Simulation summary

Compound; Space group; System; Theory; a-axis κph within one 100 nm crystallite [W/(m K)]; Single-grain lattice thermal conductivity κl (b axis, 100 nm grain) [W/(m K)]; Lattice thermal conductivity along the c axis within a single 100 nm grain [W/(m K)]
MnSi(BO3)2; R-3; at 600 K; r2SCAN+U; 7.2; 7.2; 3.4
gold indium selenide (AuInSe2); I-42m; at 300 K; r2SCAN+rVV10; 2.3; 2.3; 0.57
Ba3P3N7; P2/c; at 300 K; DFT-r2SCAN; 3.5; 1.8; 5.2
silver beryllium tin selenide (Ag2BeSnSe4); I-4; at 300 K; r2SCAN+rVV10; 0.65; 0.65; 0.48